We ran PET-MAD (on structures that it relaxed, not DFT) on the BiAu2(111) surface in Fd-3m, #227 and found that its barrier to splitting gaseous H2O by a learned potential, which relaxed the structures is 1.27 eV and its barrier to splitting adsorbed H2O by a learned potential, which relaxed the structures is 1.51 eV. We ran r²SCAN+rVV10 on BiSr2I in R-3m, #166 and found that its net magnetic moment is 0.00 μB per atom.